Crystal  Space group  Case  Functional  Remark  Result
intermetallic Fe3Pt2Pd  -  slab cut parallel to the (101) plane, film thickness ca. 10 Å, Miller indices {301} in the underlying tetragonal lattice, Co substitution at the outermost Pt positions  r2SCAN  -  electronic density of states near the Fermi level (within about 0.2 eV) 0.553 states/eV per atom; spin polarization around the Fermi energy -47.29 %; largest local magnetic moment (spin contribution) 3.333 Bohr magnetons
ordered PtS0.75Se1.25  -  2D form  HSE06  -  calculated largest energy gap near the Fermi level 2.103 eV; calculated gap between the highest occupied and lowest unoccupied levels 2.103 eV
TaW3SSe7  Cm  neutral Se vacancy (V_Se) (site 6 of 7), supercell of 24 atoms  r²SCAN+rVV10  doubtful: the cells may differ in a second way, such as a distortion that only some of them made, so their differences needn't come from the stated change  electronic density of states near the Fermi level (within about 0.4 eV) 0.249 states/eV per atom
L10 NbIr  -  W replacing Ir (W_Ir), substitution level 1/16  PBEsol  -  electronic density of states near the Fermi level (within about 0.4 eV) 0.809 states/eV per atom
K2PdS2 (potassium palladium sulfide)  -  slab cut parallel to the (100) plane, around 9 Å in thickness  HSE12s  -  workfunction 2.53 eV
intermetallic Mg2NiAl3  P6_3/mmc  -  PBEsol+DMFT  -  largest paramagnetic-state d-shell local moment at long times 0.000 Bohr magnetons; largest unscreened (instantaneous) d-shell local moment 0.941 Bohr magnetons
intermetallic Ti3Pt5 (1 1 0)  P4/mmm  11.7 Å slab  HSE06  doubtful: it includes the strain energy of another functional's geometry  surface formation energy 1.68 J/m^2
NiRe2O8  P-3m1  sheet, 2 layers  LAK  -  largest local magnetic moment (spin contribution) 1.728 Bohr magnetons
Ga6AlAs4Sb3  P1  neutral Ga vacancy (V_Ga) (site 6 of 6), 28-atom cell, chemical potentials of the pure elements  r²SCAN+D3(BJ)-ATM  -  formation energy E_f 2.88 eV
tungsten diarsenide  C2/m  Pt replacing W (Pt_W), 8.33% Pt-doped  HSE06  doubtful: the cell isn't fully relaxed  electronic density of states near the Fermi level (within about 0.4 eV) 0.270 states/eV per atom
greenockite (cadmium(II) sulfide)  -  Ni replacing Cd (Ni_Cd), substitution level 1/18  LDA  -  total magnetization of the cell 2 Bohr magnetons; largest local magnetic moment (spin contribution) 1.227 Bohr magnetons
Li4ZnN2 (lithium zinc nitride)  R-3m  neutral O interstitial (O_i), 28-atom cell, chemical potentials of the pure elements  PBEsol  -  formation energy E_f -0.83 eV
LaYAsSb (11-20)  R3m  6.5 Å slab  AM05  -  ionization potential 3.29 eV
YPo (0 0 1)  Fm-3m  15.6 Å slab  PBEsol  -  workfunction 3.33 eV
Sc2TiNbGe2  P-4m2  -  r2SCAN  -  E_f -0.78 eV per atom
Zr3AlSe (zirconium aluminum selenide)  Cmcm  -  r2SCAN  -  lattice constant a 3.482 angstrom; b-axis length 12.88 angstrom; unit-cell edge length c 9.592 angstrom; crystallographic density D_x 5.860 g/cc; average distance from each atom to its closest neighbor 2.665 angstrom; average nearest-neighbor distance around Al (CN = 10) 3.044 angstrom